Computed values

HSE run on AlIn3N4 [Amm2] finished: unit-cell parameter a = 3.412 Å, unit-cell edge length b = 8.481 Å, c lattice constant = 8.128 Å, mass density = 6.036 g cm⁻³, mean nearest-neighbor separation = 2.015 Å
r²SCAN run on Ca2MgPt4Ge3 [P-4m2], -3% biaxial strain in the (110) plane finished: unit-cell parameter a = 4.286 Å, c lattice constant = 10.36 Å, mass density = 9.666 g cm⁻³, mean nearest-neighbor separation = 2.612 Å, smallest first-neighbour distance of germanium = 2.418 Å, first-shell Ge bond distance (max.) = 2.577 Å